Calculated properties

We ran PBEsol on Bi4CaSrLi8 (P2/m, #10) and found that its average nearest-neighbor distance around Sr (CN = 14) is 3.513 angstrom and its average nearest-neighbor distance around Ca (CN = 14) is 3.488 angstrom. When MgSrBaS2Br2 (Cmcm, #63) is calculated with HSE06, the average nearest-neighbor distance around Sr (CN = 14) is 3.554 angstrom.